Simulation summary

IrRhCo10Ni2 (Pm) | PBEsol | volume per atom: 11 Å3/atom
Ge3SiC4 (Cm), Sn_C (site 3 of 3), 1 in 16 | MS2 (remark: doubtful: it includes the strain energy of another functional's geometry) | substitution energy: 2.7 eV
PtTi3C2 (P6_3/mmc), Si_C, 1 in 16 | BLYP (remark: doubtful: it includes the strain energy of another functional's geometry) | substitution energy: 3.6 eV
Co3RuLa2(10-10) slab (P6_3/mmc), 8.9 Å film | HSE06 | electronic DOS in a window of about ±0.2 eV centered on the Fermi energy: 0.410 states/eV per atom | spin polarisation in the vicinity of the Fermi level: -1.90 % | maximum atom-resolved spin moment: 2.070 μB
MoAl (Fd-3m), (001) surface, 6.2 Å film | EAM (force field) | surface energy γ: 1.6 J/m2
In3Pd12Sb (P4/mmm), neutral H_i, 32-atom cell | r2SCAN | electronic DOS in a window of about ±0.4 eV centered on the Fermi energy: 0.525 states/eV per atom
HfTi3Si4 (Pmc21), neutral Hf vacancy, 32-atom cell, from the pure elements | PBEsol | defect formation energy: 3.5 eV
Sc2SbTe (R-3m), Zr substituting for Sc, 1 in 14 | r2SCAN+SOC (remark: doubtful: it includes the strain energy of another functional's geometry) | substitution energy: 1.1 eV
SrHN (Pnma), (010) surface, 9.7 Å film | r2SCAN | surface energy γ: 0.9 J/m2
RbCsO2Cl (Cm) | PBEsol (remark: without LO-TO splitting) | top zone-centre optical mode: 1184 cm-1
Cu3NiPt2 (C2/m) | r2SCAN-L | electronic DOS in a window of about ±0.2 eV centered on the Fermi energy: 0.584 states/eV per atom
MoV(110) slab (Pm-3m), 8.6 Å film | HISS+SOC | calculated band gap E_g: 0.0 eV
AgC4N3 (Ima2), As_C (site 3 of 3), 1 in 32 | DD-RSH-CAM (remark: doubtful) | calculated max. energy gap near E_F: 2.891 eV
Zn3CdS3Se (Pma2), neutral Va_Zn (next to 2 S and 2 Se), 32-atom cell, from the pure elements | SevenNet-0 (machine-learned potential) | defect formation energy: 2.7 eV
Ga4MgSr, film with its surfaces parallel to the (10-10) planes, about 12 Å thick (on the ordered crystal's own axes) | PBEsol | electron work function: 4.2 eV
Ni6SnMn (Fm-3m) | PET-OMat-S (machine-learned potential) | volume per atom: 12 Å3/atom
V3WMo4 (P4/mmm), neutral W vacancy, 32-atom cell, from the pure elements | HSE06 (remark: doubtful: it includes the strain energy of another functional's geometry) | defect formation energy: 4.4 eV
Cu2La2O5(100) slab (Pbam), 8.1 Å film | HSE06 | electronic DOS in a window of about ±0.2 eV centered on the Fermi energy: 0.300 states/eV per atom
GaNiFe6N2 (Fm-3m), neutral Ni_Ga, 40-atom cell, from the pure elements | r2SCAN | defect formation energy: 0.0 eV
InAu2Ca (P6_3/mmc), Ga_In, 1 in 8 | BEEF-vdW | substitution energy: 0.1 eV
AgCa2Si3 (Fmmm), Pd_Ag, 1 in 4 | r2SCAN | length of lattice vector a: 8.276 angstrom | unit cell dimension b: 8.602 angstrom | lattice parameter c: 14.34 angstrom | mean dopant-site bond length (CN = 3): 2.389 angstrom | volume change per atom: -0.947 %
YGa6 (P4/nbm), neutral Y-on-Ga antisite (5-fold site), 28-atom cell | PBEsol | electronic DOS in a window of about ±0.4 eV centered on the Fermi energy: 0.326 states/eV per atom
Co7Ni2 (P-31m) | PBEsol | magnetic moment: 1.4 μB/atom
AuCs4HCl2 (P2/m), Br_Cl (site 1 of 2), 1 in 8 | r2SCAN+D4 | substitution energy: 0.2 eV